Calculated properties

formula, space group, system, functional, result
BaSrAl8, Cmmm, -1.6% uniaxial strain along [100], PBE, longest distance from Sr to its first shell of neighbours 3.611 Å; mean transverse strain 0.306 %
Fe3CoPtNi, #156, "-2.25% biaxial strain in (0001), no Poisson relaxation", r²SCAN, net magnetic moment 1.79 μB/atom
Li4OI2, -, "sheet, in-plane εxx = εyy = +0.75%", LDA, electron affinity 1.98 eV
Mo6Co7, R-3m, +0.8% biaxial strain in the (0001) plane, WC, net magnetic moment 0.14 μB/atom